First-principles data

At the MACE-MPA-0 (machine-learned potential) level, Co₄Fe₅Pd (space group P4/m, no. 83) shows an atomic volume of 12.1 Å^3/atom. At the LDA level, ordered MgTe₀.₅S₀.₅ (space group Cm, no. 8) (remark: doubtful) shows a hole effective mass (harmonic mean over directions) of 0.664 m₀. At the HISS level, a sheet of CuSO4 (space group P21/m) (2 layers) (remark: not the ground state; doubtful) shows an effective mass of electrons of 3.28 m₀. At the PET-OMat-S (machine-learned potential) level, the neutral Al_Hf defect in Al₃Hf₂Pd (space group P6₃/mmc, no. 194) (pure-element reservoirs, 36-atom supercell) shows a defect formation enthalpy ΔHf of 0.87 eV. According to r2SCAN+SOC, Ge₅La₈Sb (space group I4̄, no. 82) has an electronic density of states near the Fermi level (within about 0.4 eV) of 0.605 states/eV per atom. At the MACE-MPA-0 (machine-learned potential) level, the (110) surface of V2WFe (space group Fm-3m) (8.3 Å film) shows a specific surface energy of 2.72 J/m^2. According to GLLB-SC, As₃Ca₃Mg₆P₂Sb (space group P31m, no. 157) has an effective mass of electrons of 0.41 m₀. At the MVS level, the Ta_Ti defect in Cu₂Ti (space group Fd3̄m, no. 227) (1 of 8 replaced) (remark: doubtful) shows a total spin moment per cell of 15.44 μB. At the MS-PBEl level, Se₄SnZr (space group Cmc2₁, no. 36) shows a computed band gap of 0.61 eV. According to r2SCAN+SOC, a neutral Cu vacancy in RhCuZn6 (space group Pmm2) (32-atom cell) has an electronic density of states near the Fermi level (within about 0.4 eV) of 0.298 states/eV per atom. According to GGA-PBEsol, the neutral V_Ir defect (site 3 of 4) in CrIr₉Nb₂ (space group P4/mmm, no. 123) (periodic cell with 48 atoms) has an electronic density of states near the Fermi level (within about 0.4 eV) of 0.654 states/eV per atom, a degree of spin polarisation around EF of 23.26 %, a total spin moment per cell of 3.91 μB and a largest single-site spin moment (m_max) of 1.443 μB. According to r²SCAN, O₃S₅Sc₄Sr₂ (space group Amm2, no. 38) has a crystal density of 3.634 g/cm³, a mean nearest-neighbour distance of 2.337 Å, a length of lattice vector a of 12.06 Å, a b-axis lattice constant of 3.560 Å, a c lattice constant of 11.98 Å and a mean interatomic distance between oxygen and its 2 nearest neighbouring atoms of 2.119 Å. According to PBEsol+SOC, CrNb(110) surface (space group Pm3̄m, no. 221) (4.3 Å thick layer) has an electronic density of states near the Fermi level (within about 0.2 eV) of 1.396 states/eV per atom, a largest single-site spin moment (m_max) of 1.645 μB and a maximum absolute local orbital moment of 0.022 μB. According to SevenNet-0 (machine-learned potential), La₂Sr(101̄0) surface (space group P3̄m1, no. 164) (9.8 Å thick layer) has a specific surface energy of 0.24 J/m^2. At the r2SCAN+rVV10 level, the B_Si defect (site 3 of 4) in C₃HfSi₂ (space group P3m1, no. 156) (1 of 16 replaced) shows a computed largest Eg near the Fermi energy of 0.852 eV and a computed occupied-unoccupied gap of 0.000 eV. According to r²SCAN, Au substituting for Cd (site 1 of 3) in MgCd3S4 (space group P3m1) (1 in 12) (remark: doubtful: the moment doesn't fit the electron count, so bands are partly filled on this k-mesh) has a total spin moment per cell of 0.778 μB and a largest single-site spin moment (m_max) of 0.224 μB. At the GGA-PBEsol level, CdGeMg (space group F4̄3m, no. 216) shows a ΔE_mix vs. Fm3̄m Mg₂Ge and Fm3̄m Cd₂Ge of -27.21 meV/atom. At the r²SCAN level, wurtzite InSb (space group P63mc) shows a Voigt–Reuss–Hill shear modulus of 21.81 GPa, a Young's modulus (Voigt–Reuss–Hill average) of 55.89 GPa, an elastic modulus C11 of 74.70 GPa, an elastic modulus C12 of 31.00 GPa, an elastic modulus C13 of 21.23 GPa and an elastic modulus C33 of 87.57 GPa. Measurements on InSb (F-43m) find a shear modulus of 23 GPa (isotropic average). Measurements on InSb (zincblende, F-43m) find a Young's modulus of 61.9 GPa (isotropic polycrystal average). At the r²SCAN level, Ag substituting for Zr in AlB2-type ZrB2 (space group P6/mmm) (1 in 8) shows an electronic density of states near the Fermi level (within about 0.4 eV) of 0.153 states/eV per atom. According to r²SCAN, MoRu4Co (space group P-6m2) has an atomic volume of 13.5 Å^3/atom. According to r²SCAN, the neutral Yᵢ defect in P₅ScY₄ (space group I4/m, no. 87) (periodic cell with 30 atoms) has an electronic density of states near the Fermi level (within about 0.4 eV) of 0.236 states/eV per atom. According to MACE-MPA-0 (machine-learned potential), Pb6Se5S (space group P-62m) has an E_f of -0.52 eV/atom. At the r2SCAN+SOC level, the Hg_Cu defect in Cu₂Ga₂STe₃ (space group C2, no. 5) (1 of 8 replaced) (remark: doubtful: it includes the strain energy of another functional's geometry) shows a ΔE_sub of 1.24 eV. At the HSE level, Mg₃Sn₃TaZn₃Zr₂ (space group P1̄, no. 2) shows a computed band gap of 0.00 eV.